According to r2SCAN on r2SCAN+rVV10 geometries, a Si atom (in C4H11O3Si; bonded to 3 O, and to O of the surface) of the adsorbed product of the step O-Si(OEt)3* + H2O → O-Si(OH)(OEt)2* + EtOH (earlier: Si(OEt)4 binds at O-H and loses OEt as EtOH) on amorphous SiO2 with 4.1 OH groups/nm² (0.69 nm⁻² coverage) (remark: one small patch, and a learned potential made the glass; the surface is metastable, as it has a lower form; the product may have lower forms) has a Bader charge of Si (ground state) of 3.21 e, a Bader charge of Si (with the core hole, counting its charge) of 3.44 e and an adsorbate's gain of Bader electrons with the core hole (which overstates the charge transfer) of 0.22.

At the r2SCAN on r2SCAN+rVV10 geometries level, a surface Si atom (bonded to 3 Si, and to B of the adsorbate; 0.2 Å below the adsorbate-free surface's top heavy atom) beside intact adsorbed BCl3 on bare Si(100), with buckled dimers (p(2×2)) (coverage 0.85 per nm²) (remark: at best metastable, as a reacted form is lower) shows a Bader charge of Si (ground state) of 0.67 e and a Bader charge of Si (with the core hole, counting its charge) of -1.16 e.